oxygen vacancy (V_O) in the vicinity of the Al$_2$O$_3$/Al$_{0.25}$Ga$_{0.75}$N(0001) interface, 3.6 Å into the amorphous Al2O3 from interface 1, the Ga face, (0001), of Al0.25Ga0.75N against Al2O3, at a site bonded to 3 Al | r2SCAN meta-GGA (remark: one site in one model; a metastable level in HSE06; includes a wider rearrangement of the stack; not converged with the cell's size; a lower structure may be missing; the same calculation in HSE06 missed its lab check) | energy of the +2/+1 transition level relative to the valence-band edge of Al$_{0.25}$Ga$_{0.75}$N 2.44 eV
interstitial H near the interface of Si3N4 on the polar faces of Al0.25Ga0.75N, 1.4 Å into the amorphous Si3N4 from interface 1, the metal face, (0001), of Al0.25Ga0.75N against Si3N4, bonded to 1 N at charge +1, bonded to 1 Si at charge -1 | HSE06 hybrid DFT (remark: one site in one model; the defect moves or rebonds away from this site; this method missed its lab check) | energy of the +1/-1 transition level relative to the valence-band edge of Al$_{0.25}$Ga$_{0.75}$N 3.08 eV | depth of the (+1/-1) level below the Al$_{0.25}$Ga$_{0.75}$N conduction band minimum 0.64 eV | trap energy E$_T$ − E$_V$ for the +1/-1 transition, with respect to the a-Si$_3$N$_4$ valence band 2.41 eV | CTL (+1/-1) depth below the a-Si$_3$N$_4$ CBM 2.03 eV